Compound  Case  Method  Remark  Result
bare W(110)  reaction MoO2(acac)2 → C10H13MoO6* + H* (by C-H scission; MoO2(acac)2 = bis(acetylacetonato)dioxomolybdenum) at a full inhibitor layer of acetic acid (bound by AcOH → C2H3O2* + ½ H2; 7.4 per nm²), 1.48 nm² cell  rev-vdW-DF2//r2SCAN+rVV10  not checked against measurements; from a constrained structure, not a true saddle; the inhibitors move aside, over an unknown barrier  transition-state energy (relative to the separated reactants) 3.35 eV; activation barrier (from the adsorbed state) 4.06 eV; shift of the transition-state energy by the inhibitor (inhibited less uninhibited surface, each at its best site) 8.77 eV
clean (100)-oriented TiN surface  H2 adsorbed on a full inhibitor layer of butanoic acid (bound by nPrCOOH → C4H7O2* + ½ H2; 5.6 per nm²), A = 1.78 nm² per cell  optB88-vdW//r2SCAN+rVV10  r2SCAN+rVV10 missed its lab check on layers' densities and losses  molecular adsorption energy (negative if bound) -0.07 eV
amorphous SiO2 with 4.1 OH per nm²  reaction C8H11O2Si* + H2O → C8H12O3Si + H* at a full inhibitor layer of trimethoxy(phenyl)silane (bound by SiPh(OMe)3 + H* → SiC8H11O2* + CH4O; 2.1 per nm²), 1.45 nm² cell, gas at 10 Pa  transition-state theory on ωB97M-V//r2SCAN+rVV10  r2SCAN+rVV10 missed its lab check on layers' densities and losses; a higher saddle may lie on the way; one patch of a glass that a learned potential made; the slab has a lower form  Arrhenius activation energy of the reaction from the adsorbed state (250 °C) 1.65 eV; log10 of the rate constant of the reaction from the adsorbed state in s⁻¹ (250 °C) -3.8; log10 of the reverse rate constant in s⁻¹ (250 °C) 1.3; log10 of the reaction probability per collision (250 °C) -14.7
W native oxide, modeled as a-WO$_3$ with 4.1 OH/nm²  reaction [C2H5O]* + MoCl5 → Cl* + [C2H5O]MoCl4 at a full inhibitor layer of ethanol (bound by EtOH + OH* → C2H5O* + H2O; 3.4 per nm²), less one molecule per cell,, surface cell area 1.46 nm², p = 10 Pa  transition-state theory on r2SCAN+rVV10  not checked against measurements; a higher saddle may lie on the way; a lower path may exist; an unconfirmed saddle; one patch of a glass that a learned potential made; with estimated vibrations  log10 of the prefactor of the reaction from the adsorbed state in s⁻¹ (400 °C) 13.2; log10 of the rate constant of the reaction from the adsorbed state in s⁻¹ (400 °C) -1.4